rev-vdW-DF2 predicts that a single I-for-Ti substitution 4.5 Å deep in the Si-terminated C49-TiSi₂(021) slab (axes a < c < b, I relaxes off the site) (remark: this method missed its lab check on pure metals; the real surface would probably be partly covered by its own adatoms; a host atom moved far off its site; metastable, as a structure with a displaced host atom lies over 1 eV lower) has a ΔE for host + HI(g) → host with I replacing one Ti + ½ H2(g) + Ti(s) of 6.21 eV.
RPBE on rescaled rev-vdW-DF2 geometries predicts that a single Si antisite atom on the Co sublattice, 0.7 Å beneath the Si-terminated (111) surface of CoSi2 (remark: the same calculation in rev-vdW-DF2 missed its lab check on pure metals; the thin clean slab is slightly more stable with its upper planes slid) has a substitution energy ΔE_sub (Si source: solid Si, Co sink: bulk ferromagnetic Co) of 0.94 eV and an energy of the impurity at this site relative to the same kind of site 3.8 Å deep (negative means more stable here) of -0.82 eV.
BEEF-vdW on rescaled rev-vdW-DF2 geometries gives the Si-terminated IrSi(011) slab with one Hf atom substituted for Si in its uppermost atomic plane (axes b < a < c) (remark: the same calculation in rev-vdW-DF2 missed its lab check on pure metals) an E_sub (Hf replacing Si, solid Hf and Si as references) of 0.03 eV.
RPBE on rescaled rev-vdW-DF2 geometries gives Ti in place of one Ni atom 1.7 Å below the ferromagnetic Ni(100) surface (remark: the same calculation in rev-vdW-DF2 missed its lab check on pure metals) a substitution energy ΔE_sub (Ti source: solid Ti, Ni sink: bulk ferromagnetic Ni) of -1.57 eV and an energy of the impurity at this site relative to the same kind of site 5.2 Å deep (negative means more stable here) of -0.15 eV.